DFT results

crystal  symmetry  case  method  work function [eV]
Fe3C-type Pt₃Si(110) surface  -  -  r²SCAN  5.36
Ga₃Mn₅(111) surface  P4/mmm  -  r²SCAN  4.23
In₃Rh₄Nd₂(201̄) surface  C2/m  -  r²SCAN  2.80
Nb7Zn6  R-3m  (10-14) surface  r²SCAN  4.10